DFT results

r2SCAN+D4 run on P5Cl3O9 (R3) finished: D_calc = 2.03 g/cc, signed distance to the hull of all other phases (positive above) = 74 meV/atom
r2SCAN+U run on brownmillerite Fe2Sr2O5 (Ima2) finished: largest local moment = 3.89 μ_B, μ0M = 0.00 T, magnetic energy difference ΔE = E_other − EFM (lowest-energy other order) = -238 meV per magnetic atom; vs expt.: Fe2Sr2O5 (Pnma): ordered moment 4.5 μB (for Fe, 77 K)
PBEsol+DMFT at 600 K run on CrNbVO6 (Cmmm), double counting: following, kelvin: 600 finished: relative spectral weight of the magnetic ions at the poorer edge of that gap = 76 %
r2SCAN+U run on chromium titanium oxide (Cr3TiO4) (Cmmm) finished: formation energy per atom = -2.03 eV atom⁻¹
HSE run on lutetium magnesium titanium oxide (Lu2MgTiO6) (P21/c) finished: calculated smallest direct band-gap energy Eg,dir = 3.97 eV
HSE run on tungsten disulphide (R-3m) finished: calculated Eg = 1.79 eV; vs expt.: WS2 (P63/mmc): band gap 1.4 eV (indirect, bulk)
r²SCAN run on beryllium sulphate (F-43m) finished: formation energy per atom = -1.90 eV atom⁻¹; vs expt.: BeSO4 (α, I-4): formation enthalpy -288.05 kcal/mol (298 K)
r²SCAN run on Ni4Ca2SiP3 (P4mm) finished: D_calc = 5.06 g/cc, signed distance to the hull of all other phases (positive above) = 12 meV/atom, cohesive energy Ec = 4.63 eV atom⁻¹, electronic DOS g(EF) = 0.51 per eV per atom